DFT results

TM run on CsIBr6 [C2/m] finished: average volume per atom = 38.6 Å^3/atom
HSE run on RhSnTe [P2_1/c], at 1.5 GPa finished: calculated bandgap = 0.56 eV
LDA (VWN) run on ordered PuAs0.75P0.25 [Pm-3m], +1.5% biaxial strain in the (001) plane finished: magnetization M = 2.49 μ_B/atom
r²SCAN run on TiCo4Pt [F-43m] (remark: doubtful) finished: elastic modulus C44 = 83.60 GPa, maximum local spin moment = 1.887 μB, Poisson's ratio (Voigt–Reuss–Hill average) = 0.330, longitudinal acoustic velocity (polycrystalline average) = 5.411 km s⁻¹, transverse elastic wave velocity in the polycrystal = 2.724 km s⁻¹, Debye characteristic temperature from elastic data = 393.6 K
GGA-PBEsol run on Ca2AuO2Cl [R-3m] finished: elastic modulus C33 = 114.4 GPa, elastic modulus C44 = 16.98 GPa, Poisson's ratio (Voigt–Reuss–Hill average) = 0.346, longitudinal acoustic velocity (polycrystalline average) = 4.307 km s⁻¹, transverse elastic wave velocity in the polycrystal = 2.092 km s⁻¹, Debye characteristic temperature from elastic data = 264.4 K
MACE-MPA-0 (machine-learned potential) run on Y3Co2Si3 [C2/m] (remark: without LO-TO splitting) finished: highest-frequency Γ mode without LO–TO splitting = 399 cm⁻¹
vdW-DF3-opt1 run on Hf2TaS5Te [P3m1] finished: enthalpy of formation = -1.37 eV/atom
WC run on divanadium nitride [P4_2/mnm] finished: DOS near EF (about ±0.2 eV) = 0.884 states/eV per atom
vdW-DF-cx run on Ti3Pt2NiSi3 [Imm2] finished: calculated lowest direct bandgap = 0.908 eV
HSE run on NbRh3 [P6_3/mmc] finished: bulk modulus K = 288 GPa
GGA-PBEsol run on TaW4Mo5 [P4/mmm] finished: calculated bandgap = 0.00 eV
vdW-DF2 run on MnFe3PtNi3 [Imm2], +1% biaxial strain in the (001) plane, other dimensions held finished: DOS near EF (about ±0.2 eV) = 1.071 states/eV per atom, spin polarization near the Fermi level = -27.93 %, maximum local spin moment = 3.081 μB
r2SCAN+rVV10 run on Bi2SeTe2 [R3m] finished: average volume per atom = 33.0 Å^3/atom
r²SCAN run on BiWN3 [R3c] finished: calculated lowest direct bandgap = 1.693 eV
GGA-PBEsol run on TiPtS4 [I41md] finished: enthalpy of formation = -0.66 eV/atom
PET-MAD-S 1.6 (machine-learned potential) run on In4AuSb5 [R-3m] finished: bulk modulus K = 49 GPa
PET-OMat-S (machine-learned potential) run on TiTaCo6 [Fm-3m] finished: Voigt–Reuss–Hill shear modulus = 105.1 GPa, Hill-averaged Young's modulus = 270.1 GPa, elastic modulus C11 = 285.9 GPa, elastic modulus C12 = 171.7 GPa, elastic modulus C44 = 157.9 GPa, Poisson's ratio (Voigt–Reuss–Hill average) = 0.285
GGA-PBEsol run on W2CoPt2Ni [P4mm], on the lattice of Fe2CoPt2Ni finished: bulk modulus K = 423 GPa
HSE12 run on AuPd2CuSn2 [P3m1], +0.5% uniaxial strain along [1-100] finished: calculated bandgap = 0.00 eV
GGA-PBEsol run on In3GaP2As2 [C2] finished: average volume per atom = 25.4 Å^3/atom
GGA-PBEsol run on B2 CoGa [Pm-3m], +0.75% biaxial strain in the (111) plane finished: DOS near EF (about ±0.2 eV) = 0.709 states/eV per atom, Fermi-surface average of vF = 2.610 10⁵ m/s, E_strain = 1.129 meV atom⁻¹, mean in-plane stress σ∥ (positive = tensile) = 2.951 GPa
TASK run on Mn2IrCo2PdGa2 [P-4m2], at 8 GPa finished: DOS near EF (about ±0.2 eV) = 0.336 states/eV per atom, spin polarization near the Fermi level = -8.30 %, maximum local spin moment = 3.748 μB
r²SCAN run on V3Pt5 [P4/mmm] finished: DOS near EF (about ±0.2 eV) = 0.733 states/eV per atom, Voigt–Reuss–Hill shear modulus = 117.0 GPa, Hill-averaged Young's modulus = 304.7 GPa, elastic modulus C11 = 503.1 GPa, elastic modulus C12 = 102.3 GPa, elastic modulus C13 = 172.6 GPa
GW (G0W0 from r2SCAN) run on CdGaSbSe [R3m] finished: calculated lowest direct bandgap = 1.006 eV
r2SCAN+D3(BJ) run on ordered HfPtS3Te0.5Se0.5 [P1] finished: volumetric mass density = 7.298 g/cm³, mean nearest-neighbor separation = 2.446 angstrom, unit cell dimension a = 6.654 angstrom, unit-cell parameter b = 7.095 angstrom, length of lattice vector c = 7.095 angstrom, average distance from the Hf site to its first coordination shell = 2.545 angstrom
r2SCAN+D3(BJ) run on W2MoSe6 [P-6m2], -1.5% biaxial strain in the (0001) plane finished: average volume per atom = 20.6 Å^3/atom
SevenNet-0 (machine-learned potential) run on Nb4W2CoCu [R-3m] (remark: without LO-TO splitting) finished: highest-frequency Γ mode without LO–TO splitting = 211 cm⁻¹
GGA-PBEsol run on ErPSe4 [I4_1/amd] finished: DOS near EF (about ±0.4 eV) = 1.026 states/eV per atom, spin polarization near the Fermi level = -73.67 %, maximum local spin moment = 2.652 μB
r²SCAN run on BaSrCu2Si2 [P-6m2], on the lattice of BaSrAu2Si2 finished: DOS near EF (about ±0.4 eV) = 0.672 states/eV per atom
r2SCAN+D3(BJ)-ATM+SOC run on MgCdGe [F-43m], +2.25% uniaxial strain along [111] finished: average volume per atom = 21.9 Å^3/atom
DFT-LDA run on PdCrO4 [Cmmm], spins parallel finished: DOS near EF (about ±0.4 eV) = 0.468 states/eV per atom, spin polarization near the Fermi level = 23.74 %, maximum local spin moment = 1.126 μB
optB88-vdW run on mercury(II) cyanamide [P2_1/c], at 2 GPa (remark: doubtful) finished: electron effective mass = 0.84 mₑ